DFT results

r2SCAN meta-GGA predicts that a Si dangling bond (backed by three Si, a model of the Pb1 centre) near the interface of Si(001)/SiO₂ system (0.6 Å into the Si from interface 2, total charge 0, reaction: Si-H + H2O → Si-OH + H2) (remark: one path at one site in one model; the products have a lower arrangement; not checked against measurements) has a final-state energy minus the summed energies of the separate neutral passivated site and gas-phase H₂O molecule of -0.08 eV.